Simulation summary

compound & symmetry & case & theory & remark & result \\
\hline
copper dialuminide (CuAl$_2$) & I4/mcm, #140 & C-N pair (interstitial C and interstitial N), structure: θ phase, supercell: 96 sites, pair distance: 4.95 Å, shared host neighbours: none, C coordination: 4 Al, N coordination: 4 Al & PBEsol on rescaled r2SCAN geometries & not checked against measurements; may not be converged with the k-mesh & binding energy (positive if they attract) 0.004 eV \\
one Fe atom on suspended single-layer 1H-MoS$_2$ with one O substituting for S on the upper side & - & - & RPBE on r2SCAN+rVV10 geometries & the same calculation in r2SCAN+rVV10 missed its lab check & binding energy (at its deepest site, against the free atom, positive if bound) 1.61 eV; energy relative to the free atom (at the transition state for passing through) 1.50 eV; energy relative to an adatom on the pristine sheet (at its deepest site) -0.04 eV; energy relative to an adatom on the pristine sheet (at the transition state for passing through) 3.07 eV \\
one Pt atom on free-standing monolayer 1T-PtS2 with two S vacancies, one in each face and as close as they can be & - & - & RPBE on r2SCAN+rVV10 geometries & the same calculation in r2SCAN+rVV10 missed its lab check; the empty opening is metastable & binding energy (at its deepest site, against the free atom, positive if bound) 4.44 eV; energy relative to the free atom (at the transition state for passing through) -2.25 eV; energy relative to an adatom on the pristine sheet (at its deepest site) -1.92 eV; energy relative to an adatom on the pristine sheet (at the transition state for passing through) 0.28 eV \\
isolated Ag atom on suspended single-layer h-BN containing a V_B, strained 4% biaxially in tension & - & - & rev-vdW-DF2 on r2SCAN+rVV10 geometries & the same calculation in r2SCAN+rVV10 missed its lab check & binding energy (at its deepest site, against the free atom, positive if bound) 3.98 eV; energy relative to the free atom (at the transition state for passing through) -2.72 eV; energy relative to an adatom on the pristine sheet (at its deepest site) -3.77 eV; energy relative to an adatom on the pristine sheet (at the transition state for passing through) -2.52 eV \\
single Cs atom on freestanding monolayer h-BN with a tetravacancy (one N and its three nearest neighbours missing) & - & - & HSE06+rVV10 on r2SCAN+rVV10 geometries & the same calculation in r2SCAN+rVV10 missed its lab check & binding energy (at its deepest site, against the free atom, positive if bound) 3.96 eV; energy relative to the free atom (at the transition state for passing through) -2.93 eV; energy relative to an adatom on the pristine sheet (at its deepest site) -3.68 eV; energy relative to an adatom on the pristine sheet (at the transition state for passing through) -2.65 eV \\
single Sb adatom on a free-standing pristine 1H-MoS$_2$ monolayer & - & - & r2SCAN+rVV10 & this method missed its lab check & binding energy (at its deepest site, against the free atom, positive if bound) 0.28 eV; energy relative to the free atom (at the transition state for passing through) 5.88 eV; energy relative to bulk Sb (at its deepest site) 2.51 eV; energy relative to bulk Sb (at the transition state for passing through) 8.67 eV \\
single Nb atom on unsupported monolayer hexagonal BN with a one-ring, six-atom pore & - & - & rev-vdW-DF2 on r2SCAN+rVV10 geometries & the same calculation in r2SCAN+rVV10 missed its lab check & binding energy (at its deepest site, against the free atom, positive if bound) 7.52 eV; energy relative to an adatom on the pristine sheet (at its deepest site) -6.49 eV \\
single Zn atom on freestanding monolayer h-BN with a tetravacancy (one N and its three nearest neighbours missing) & - & - & rev-vdW-DF2 on r2SCAN+rVV10 geometries & the same calculation in r2SCAN+rVV10 missed its lab check & binding energy (at its deepest site, against the free atom, positive if bound) 2.63 eV; energy relative to an adatom on the pristine sheet (at its deepest site) -2.51 eV \\